Calculated properties

[r²SCAN ΔSCF] GaN, complex of B replacing Ga and a Be interstitial defect, charge 0, atom: N with 1 B at 1.44 Å, 1 Be at 1.64 Å and 2 Ga at 1.97 Å, 1.4 Å from the defect (remark: such values missed their lab check): binding-energy shift of the N 1s photoemission peak from its position in the defect-free material = -0.06 eV, initial-state contribution to the N 1s core-level shift relative to the perfect crystal = -0.31 eV, final-state contribution to the N 1s core-level shift relative to the perfect crystal = 0.25 eV
[HSE06 ΔSCF on r²SCAN+rVV10 geometries] fluorine-passivated Si(100)-2×1 surface with a single F on every dimer atom, N atom (bonded to 2 C and Sn, and to Si of the surface) of intact adsorbed Sn(NMe2)4, adsorbed at a surface density of 0.85 × 10¹⁴ per cm² (remark: not checked against measurements; at best metastable, as a reacted form is lower): XPS chemical shift of N 1s relative to nitrogen bonded to 2 C and Sn in gaseous tetrakis(dimethylamino)tin = 2.11 eV
[PBEsol ΔSCF on HSE06 geometries] SiO2 on the polar faces of GaN, N atom (bonded to 1 Si at 1.88 Å and 3 Ga at 1.91 to 1.97 Å; bonded to the added Si; 1.5 Å into the GaN from the interface at the Ga face (0001) of GaN) at a Ga dangling bond (backed by three N) with Si in place of the Ga (charge 0; 0.6 Å into the GaN from the interface at the Ga face (0001) of GaN) in a stack (remark: atoms' shifts narrowly missed their lab check; one small model of the interface): N 1s core-level shift (CLS) referenced to the same atom in the defect-free cell = 0.13 eV, N 1s chemical shift due to initial-state effects, relative to the same atom in the defect-free system = 0.22 eV, N 1s chemical shift due to final-state effects, relative to the same atom in the defect-free system = -0.09 eV